* RuPdNiSi6 (I4mm): GGA-PBEsol (remark: doubtful: it includes the strain energy of another functional's geometry) formation energy -0.4 eV per atom
* monoclinic arsenic selenide (P21/c), 2D sheet, number of layers: 1: r2SCAN+rVV10 (remark: doubtful: it includes the strain energy of another functional's geometry) formation energy 0.0 eV per atom
* Ag2PdO2 (Immm): PBE+D2 (remark: doubtful: it includes the strain energy of another functional's geometry) formation energy -0.2 eV per atom
* Sr3HfTi2O9 (P-3m1): SevenNet-l3i5 (machine-learned potential) formation energy -3.2 eV per atom
* Rb3CuO2 (P21/c): GGA-PBEsol formation energy -1.1 eV per atom
* NiAs-type VP (P63/mmc): GGA-PBEsol formation energy -0.9 eV per atom; vs measured: formation enthalpy = -255.2 kJ/mol (298 K, relative to red phosphorus)
* GaInAsSb (P3m1): MACE-MPA-0 (machine-learned potential) formation energy -0.2 eV per atom
* HfZrSn4S8Se4 (Cm): PBE+D3(BJ) formation energy -0.8 eV per atom